{"compound": "Bi2BaKO6", "space_group": "Fm-3m", "method": "r2SCAN+rVV10", "ρ_calc [g/cm³]": 7.44, "decomposition energy (negative if stable) [meV per atom]": -9, "cohesive energy [eV per atom]": 4.26, "total density of states (TDOS) at EF [per eV per atom]": 0.07}
{"compound": "SnGa2MgAs4", "space_group": "I-42m", "method": "r2SCAN's bands fitted to HSE06's (with spin-orbit coupling)", "electronic band gap used (HSE06 hybrid functional, spin-orbit effects included) [eV]": 1.10}
{"compound": "IrBiBa2O6", "space_group": "C2/m", "method": "r2SCAN", "highest zone-centre vibrational wavenumber excluding the longitudinal-optical (LO) shift [1/cm]": 696}
{"compound": "Bi2NbTi", "space_group": "P4mm", "method": "r2SCAN", "intrinsic resistivity at 300 K [μΩ-cm]": 17}
{"compound": "Mg2AlB4O", "space_group": "R-3m", "system": "(01-12) surface", "method": "r2SCAN", "work function Φ [eV]": 3.0}
{"compound": "AlAsO4", "space_group": "I4_1md", "method": "HSE06", "calculated Eg^dir [eV]": 3.04, "calculated band gap in the presence of spin-orbit coupling [eV]": 3.04, "ρ_calc [g/cm³]": 5.16, "decomposition energy (negative if stable) [meV per atom]": 72, "experiment": "AlAsO4 (alarsite, P3121): density = 3.32 g/cm³"}
{"compound": "TaAu2CuTe4", "space_group": "P-42m", "system": "(110) facet", "method": "r2SCAN", "surface energy σ [J/m2]": 0.4}
{"compound": "I-WCu2Se4", "system": "temperature: 600, bands: hse06, carriers: holes, doping: 19", "method": "r2SCAN's bands fitted to HSE06's (with spin-orbit coupling)", "electronic band gap used (HSE06 hybrid functional, spin-orbit effects included) [eV]": 1.98}
{"compound": "WCdKTe2Cl3", "space_group": "P3", "method": "r2SCAN+rVV10", "remark": "with spin-orbit coupling", "decomposition energy (negative if stable) [meV per atom]": 72}
{"compound": "CaHf3Pt3CuSn3Sb", "space_group": "R3m", "method": "HSE06", "calculated Eg^dir [eV]": 1.03}
{"compound": "BeZn2HgSe4", "space_group": "I-42m", "method": "r2SCAN+rVV10", "cell volume per atom [A^3/atom]": 22}
{"compound": "CdGa2SiN4", "space_group": "Pmn21", "system": "temperature: 300", "method": "r2SCAN+rVV10", "r2SCAN BTE lattice thermal conductivity along c at 300 K [W/m-K]": 43.50}
{"compound": "Ti3La4O12", "space_group": "P31c", "method": "r2SCANh", "total magnetic moment per atom [μB per atom]": 0.0}
{"compound": "AtI", "space_group": "Cmc2_1", "method": "r2SCAN+D4", "total magnetic moment per atom [μB per atom]": 0.0}
{"compound": "EuCuIn4", "space_group": "Cmcm", "method": "r2SCAN", "ρ_calc [g/cm³]": 7.96, "decomposition energy (negative if stable) [meV per atom]": -9, "cohesive energy [eV per atom]": 2.98, "total density of states (TDOS) at EF [per eV per atom]": 0.34}
{"compound": "Ti2GdTlO6", "space_group": "Pmc2_1", "system": "(001) facet", "method": "r2SCAN", "surface energy σ [J/m2]": 0.7}